{"compound": "H-terminated Ge(111) (one H per surface Ge atom)", "system": "etch step (*Ge)3Ge(OH) + H2O(g) → (*Ge)2Ge(OH)2 + *GeH (H2O breaking the Ge-Ge back bond), simulation box with 1.25 nm² in-plane area", "method": "HSE06-D3(BJ)//r²SCAN+rVV10", "remark": "not checked against measurements", "reactant adsorption energy (negative if bound) [eV]": -0.39, "reaction energy from separated reactants to product [eV]": 0.77}
{"compound": "transition state 2 of the aqueous-phase Zr(OH)3-OZr(OH)3 + HF reaction (Zr–O scission, cluster model of ZrO2)", "system": "6 further explicit waters, etchant at 1 mol/L, a path on which the metal first binds the new group; at this point: 2 H transfers", "method": "ωB97M-V/SMD//B3LYP-D4", "Wiberg bond order between the central Zr and the leaving O": 0.57, "partial charge on the central Zr from IAO population analysis [e]": 1.75, "net atomic charge of the leaving O from IAO population analysis [e]": -0.85}
{"compound": "polar o-phase (Pca21) Hf0.5Zr0.5O2 (001) layer between two grounded Si-terminated CoSi2 (001) contacts", "system": "8 cation planes thick, ordered alloy, fluorite-type CoSi2 strained to fit the film, abrupt single-domain model, polarization counted from cubic fluorite, with 1/2 F added for each outermost cation at its top interface, polarized toward the top interface", "method": "r²SCAN+rVV10", "remark": "not checked against measurements; the electrode is strained by up to 5.1%", "polarization along the film normal for the mid-film structure at zero electric field, with respect to cubic fluorite [μC cm⁻²]": 54.7, "electric displacement at the centre of the film [μC cm⁻²]": 54.7, "out-of-plane strain at the film center relative to bulk with the same in-plane lattice parameters [%]": -0.1}
{"compound": "α-Al2O3", "space_group": "No. 167", "system": "fluorine incorporated on the oxygen sublattice adjacent to germanium incorporated on the aluminum sublattice, charge +1, spin 1/2, about C1 symmetry, nucleus: O with 3 Al at 1.86 to 1.96 Å and 1 Ge at 1.91 Å, 1.91 Å from the atom with the most spin", "method": "hybrid DFT (HSE06)", "remark": "this charge is never the stable one", "isotropic hyperfine interaction with the oxygen-17 nucleus [MHz]": -105, "anisotropic part b of the ¹⁷O hyperfine interaction (A∥ = a_iso + 2b) [MHz]": -19.9, "spin-up minus spin-down electron count in the atom's Voronoi cell [electrons]": 0.117, "s-orbital spin population in the atom's PAW sphere [electrons]": 0.012, "integrated p spin density inside the atomic PAW sphere [electrons]": 0.093}